First-principles data

| Compound | Case | Theory | Remark | Electron affinity [eV] |
|---|---|---|---|---|
| SnSSe | nanosheet | WC | - | 5.29 |
| ordered In0.5Ga0.5Se | nanosheet, in-plane ε_xx = ε_yy = +0.75% | r2SCAN | doubtful | 4.46 |